optPBE-vdW run on HfNiSi3 in No. 65, (010) slab, 10.1 Å film (remark: doubtful: it includes the strain energy of another functional's geometry) finished: specific surface energy = 1.68 J/m²
LDA run on GaAl3PSb3 in R3m, (11-20) surface, 6.4 Å film (remark: doubtful: it includes the strain energy of another functional's geometry) finished: specific surface energy = 0.72 J/m²
PET-MAD-S 1.6 (machine-learned potential) run on La3Ta2N6 in No. 139, (101) slab, 4.0 Å film finished: specific surface energy = 1.15 J/m²
r2SCAN run on BaIr2Sn2 in No. 139, (100) slab, 6.7 Å film (remark: doubtful: it includes the strain energy of another functional's geometry) finished: specific surface energy = 1.09 J/m²